r2SCAN+rVV10 gives a 6-atom W cluster on hydroxylated monoclinic HfO2(-111), with 2.3 terminal OH and 2.3 bridging OH per nm² (lowest heaped or upright form) (remark: a lower structure may have been missed) a minimum W–W distance within the cluster of 2.32 angstrom, a shortest distance to a surface O atom of 2.08 angstrom, a net Bader charge of the cluster of 0.96 e, a net Hirshfeld spin moment of the cluster of 1.3 μ_B and a cluster adhesion energy referenced to the unrelaxed gas-phase cluster in its supported shape (positive means bound) of 8.02 eV.